Formula  Symmetry  Case  Functional  Remark  Result
tungsten  Pm-3n, No. 223  Ga diffusion via vacancies, on the W sublattice, in a pair with one W vacancy  PBEsol on r2SCAN geometries  not checked against measurements  migration barrier (in all three dimensions) 2.86 eV; top of the highest hop in which the guest moves (above the lowest guest-vacancy pair) 1.99 eV; solute-vacancy binding energy (positive if they attract) 0.27 eV
borosilicate glass (BSG) with 4 B atoms per 15 Si atoms (Si30B8O72 cell)  -  reaction Si-O + H2 → Si-H + H-O of one molecule with one Si-O bond, for one representative 1.63 Å Si–O bond, attacked Si coordinated by 4 O, leaving O by 2 Si, Si–O–Si angle 124°  rev-vdW-DF2 on r2SCAN+rVV10 geometries  not checked against measurements; the glass is a bond-switching model  energy of the molecule beside the bond before it reacts (relative to the free gas and the empty glass) -0.13 eV
gallium(III) nitride  -  Pd_Ga, charge 0, spin 3/2, about C3v symmetry, nucleus: Ga with 4 N at 1.95 to 1.96 Å, 5.18 Å from the atom with the most spin  HSE  -  quadrupole coupling eQVzz/h of ⁶⁹Ga 3.45 MHz; field-gradient asymmetry η 0.00; net spin on the atom (in its Voronoi cell) 0.000 electrons; net p spin on the atom (in its PAW sphere) -0.001 electrons
ZnO (wurtzite), Be content 8.33% of cation sites  -  (0001)-oriented film at +3% biaxial strain, single Zn44Be4O48 special quasirandom structure  DFT-LDA  not checked against measurements  electromechanical coupling kt² 14.8 %
GaAlSb2  P-4m2, No. 115  Ar_i, ordered structure, atoms exchanged with the bulk elements  HSE  a lower state may be missing; not checked against measurements  formation energy with Fermi level in mid gap 3.37 eV; most stable charge with Fermi level in mid gap 0.00 e; formation energy with Fermi level at valence band top (charge 0) 3.37 eV
fluorinated monoclinic HfO2(-111), with 18.3 F per nm²  -  C atom (bonded to 3 H and S) of intact adsorbed MeSH, coverage 0.76 per nm²  r2SCAN ΔSCF on r2SCAN+rVV10 geometries  not checked against measurements; the surface is metastable, as it has a lower form; a bond of the surface opens  core-level C 1s binding-energy shift (relative to C bonded to 3 H and S in gaseous MeSH) -0.06 eV; initial-state part of the C 1s shift (relative to C bonded to 3 H and S in gaseous MeSH) 1.17 eV; final-state (screening) part of the C 1s shift (relative to C bonded to 3 H and S in gaseous MeSH) -1.23 eV
monoclinic zirconium dioxide  P21/c, No. 14  Hf_Zr–Ge_Zr pair, charge -1, spin 1/2, about C1 symmetry, nucleus: O with 3 Zr at 2.09 to 2.17 Å, 2.58 Å from the atom with the most spin  PBEsol on HSE06 geometries  this charge is never the stable one  isotropic ¹⁷O hyperfine coupling a -47.3 MHz; axial ¹⁷O hyperfine coupling b (A∥ = a + 2b) -9.08 MHz; quadrupole coupling eQVzz/h of ¹⁷O 0.59 MHz; net spin on the atom (in its Voronoi cell) 0.072 electrons
polar o-HfO2 co-doped on the cation sublattice with Y (6.25%) and Mo (3.12%)  -  fully relaxed at zero stress, one Hf29Y2MoO64 special quasirandom structure, uniform switching path that exchanges the polar and spacer layers  DFT-LDA  the same calculation in r2SCAN+rVV10 missed its lab check; another path to the same state is lower; real films switch at far lower fields  intrinsic coercive field from the path's steepest slope (forward) 18.3 MV/cm; intrinsic coercive field from the path's steepest slope (backward) 18.8 MV/cm
Ta2AlC  P63/mmc  Cl migration by the interstitial mechanism, in the fastest direction, within the (001) plane, under 1 bar each of HCl and H2, as if the solution stayed dilute and no compound formed  r2SCAN + harmonic transition-state theory  not checked against measurements  log10 of the permeability in atoms/(m s) (100 °C) -57.8; log10 of the permeability in atoms/(m s) (400 °C) -24.4; log10 of the permeability in atoms/(m s) (800 °C) -8.8
rutile stannic oxide  P42/mnm, No. 136  Co_Sn, neutral spin-1/2 center, direction-averaged  PBEsol (partly with r2SCAN force constants) + T-matrix and Boltzmann transport  the same calculation in r2SCAN missed its lab check; leaves out scattering by the defect's spin or reorientation; sensitive to a small gap between the defect's levels  threshold defect concentration (lowering the lattice thermal conductivity at 300 K by 10%) 4.8e+19 cm⁻³; threshold defect concentration (lowering the lattice thermal conductivity at 300 K by 50%) 8.2e+20 cm⁻³
3C-silicon carbide  -  B_C, spin-polarized, total moment 1 μB at charge state 0 and 0 μB at charge state -1  HSE  the carrier changes its orbital on the way; such barriers missed their lab check, and real ones can be far lower  classical capture barrier from the configuration-coordinate curves (electron capture at charge 0) 0.61 eV; Marcus capture barrier (electron capture at charge 0) 0.88 eV; Marcus capture barrier (hole capture at charge -1) 0.05 eV
bare Co(0001)  -  band of the S-C stretch of CH2 bonded to C and S (one mode per cell) at the reacting site after the step EtSH → SEt* + H* (EtSH dissociates at a bond to H), 0.8 nm² cell  GGA-PBEsol  not checked against measurements; the product may have lower forms  infrared intensity (per cell, field normal to the surface) 0.6 km/mol
surface reaction Hf(NH)Br4_ads → Hf(NH)Br3_ads + Br_ads on HfN(100), Hf/N termination  -  -  rev-vdW-DF2  this method missed its lab check  activation barrier from the adsorbed reactant 0.39 eV
an O vacancy with added N near the interface of monoclinic HfO2(001) on amorphous SiO2  -  1.5 Å into the monoclinic HfO2 from interface 1  TASK  one site in one model; one charge is only metastable; the defect moves or rebonds away from this site; includes a wider rearrangement of the stack; the same calculation in HSE06 missed its lab check  transition level above valence band of monoclinic HfO2 (+4/+3) -0.57 eV
α-quartz germania  -  Y_Ge–Si_Ge pair, charge 0, spin 1/2, about C1 symmetry, nucleus: Si with 4 O at 1.58 to 1.64 Å, part of the defect, 3.66 Å from the atom with the most spin  DD-PBE0 on HSE06 geometries  a lower, rearranged state exists  net spin on the atom (in its Voronoi cell) 0.000 electrons
OH/H-terminated Si(100)-(2×1) (one of each per dimer, all OH on the same side of the dimer row)  -  C atom (in C6H18N3Sn; bonded to 3 H and N; one of 6 alike) of the adsorbed product of the step O-H* + Sn(NMe2)4 → O-Sn(NMe2)3* + HNMe2, at a coverage of 0.85/nm²  PBEsol ΔSCF on r2SCAN+rVV10 geometries  not checked against measurements; the surface is metastable, as it has a lower form; the product may have lower forms  core-level C 1s binding-energy shift (relative to C bonded to 3 H and N in gaseous Sn(NMe2)4) -0.36 eV